Calculated properties

## hydroxylated m-HfO₂(1̄11) with 2.3 terminal and 2.3 bridging OH groups per nm², band of the antisymmetric deformation of CH3 bonded to Al (2 modes per cell) at the reacting site after the step O-H* + AlMe3 → O-AlMe2* + CH4, 1.3 nm² cell
r2SCAN+rVV10 results
remark: such values missed their lab check in r2SCAN+rVV10; the product may have lower forms
ω_harm (lowest mode of the band): 1436 1/cm
ν̃_harm of the band's highest-wavenumber component: 1443 1/cm

## SiO₂(101) (α-cristobalite, 4.9 single silanols/nm²), band of the rock of CH3 bonded to N (mixed with the antisymmetric deformation of CH3 bonded to N; the highest in wavenumber of 3 such; 3 modes per cell) at the reacting site after the step B-O-H* + Hf(NMe2)4 → B-O-Hf(NMe2)3* + HNMe2 (earlier: BCl3 binds at O-H and loses Cl as HCl, then H2O replaces the grafted group's Cl with OH, releasing HCl (twice)), 1.6 nm² cell
r2SCAN+rVV10 results
remark: such values missed their lab check in r2SCAN+rVV10; the product may have lower forms
ω_harm (lowest mode of the band): 1273 1/cm
ν̃_harm of the band's highest-wavenumber component: 1279 1/cm

## hydroxylated α-Al₂O₃(0001) surface with 15.3 bridging OH groups per nm², band of the umbrella of CH3 bonded to Si (3 modes per cell) at the reacting site before the step O-SiMe3* + Al2Me6 → O-Al2Me5* + SiMe4 (earlier: SiMe3(NMe2) binds at O-H and loses NMe2 as HNMe2), 1.4 nm² cell
r2SCAN+rVV10 results
remark: such values missed their lab check in r2SCAN+rVV10
ω_harm (lowest mode of the band): 1237 1/cm
ν̃_harm of the band's highest-wavenumber component: 1257 1/cm
band position in the harmonic approximation with the electric vector perpendicular to the surface: 1255 1/cm
harmonic wavenumber for an electric field parallel to the surface: 1242 1/cm